Computed values

| formula | symmetry | system | functional | remark | result |
|---|---|---|---|---|---|
| intermetallic Ba3Au3Ag2 | Cmcm, no. 63 | - | MACE-MPA-0 (machine-learned potential) | - | incompressibility 27 GPa |
| intermetallic CrPt5(110) surface | P4/mmm, no. 123 | 7.7 Å slab | PBEsol+DMFT | - | largest long-lived d-shell local moment in the paramagnetic state 4.438 Bohr magnetons; largest instantaneous d-shell moment m_inst 4.511 Bohr magnetons |
| intermetallic HfRh2Zn | Fm-3m, no. 225 | Rh_Hf^0 center, vs. pure elements, 32 atoms/cell | r2SCAN+SOC | doubtful: it includes the strain energy of another functional's geometry | formation energy E_f 3.19 eV |
| titanium niobium antimonide (TiNb2Sb) | P4_2/mmc, no. 131 | Sb_Ti^0 center, vs. pure elements, 32 atoms/cell | r2SCAN | - | formation energy E_f 1.04 eV |
| TiSnS3Se | - | Vac_Ti^0 center in a sheet, supercell size: 36 atoms | r2SCAN | - | thickness excluding van der Waals radii 4.173 Å; average outward relaxation of the first-neighbor shell around the defect -0.119 Å; maximum host-atom displacement 0.674 Å |
| Cs3TeO3F3 | R3, no. 146 | N_O center, 1 in every 9 substituted | SevenNet-l3i5 (machine-learned potential) | - | ΔE_sub 4.81 eV |
| YVGe | P4/nmm | (100) surface, 9.6 Å film | r2SCAN | doubtful | density of electronic states g(E) within roughly 0.2 eV on either side of the Fermi level 0.667 states/eV per atom; spin polarization near EF 0.25 %; maximum local spin moment 1.802 Bohr magnetons |
| calcium lead telluride (CaPb2Te3) | Immm, no. 71 | (010) face, 12.8 Å slab | PBEsol | - | surface energy per unit area 0.25 J m⁻² |
| intermetallic Ti3FeIr2(110) surface | P4/mmm, no. 123 | 8.2 Å slab | r2SCAN | doubtful | work function 4.32 eV |
| NiTeO4 | P-1, no. 2 | O_i^0 center, supercell size: 36 atoms | r2SCAN | - | net spin magnetisation per cell 0.000 Bohr magnetons; maximum local spin moment 1.684 Bohr magnetons |
| Ca3LaNi8 | R3m | neutral Ni vacancy (site 2 of 4), 36-atom cell | PBEsol | - | density of electronic states g(E) within roughly 0.4 eV on either side of the Fermi level 0.766 states/eV per atom |
| hafnium tantalum vanadium carbide (Hf2Ta3VC6) | P3m1, no. 156 | Va_Ta^0 center (site 2 of 3), supercell size: 48 atoms | LDA | - | density of electronic states g(E) within roughly 0.4 eV on either side of the Fermi level 0.294 states/eV per atom |